Calculations on a 2D form of tantalum disulfide (bilayer, 0° twist, S atop S) with LDA yield a DOS within ~0.2 eV of E$_F$ of 0.759 states/eV per atom.
With r2SCAN+D3(BJ), we obtain for a sheet of TiSe2 a DOS within ~0.2 eV of E$_F$ of 0.268 states/eV per atom.